| crystal | system | theory | remark | quadrupole coupling C_Q of ¹¹⁵In [MHz] | field-gradient asymmetry η |
|---|---|---|---|---|---|
| glassy InGaZnO4 | In atom (neighbours O at 2.03, 2.10, 2.15, 2.40 and 2.53 Å; H at 1.92 Å; nearest metal Zn at 3.00 Å; 1.92 Å from the defect) at interstitial H (charge -1; as H on metal; nearest metals In at 1.9 Å, In at 2.0 Å, Zn at 3.3 Å, Zn at 3.3 Å and Ga at 3.3 Å) | HSE06 on r2SCAN geometries | such values missed their lab check, which had only other elements; a learned potential made the glass; usually not the lowest form at this charge | -278 | 0.34 |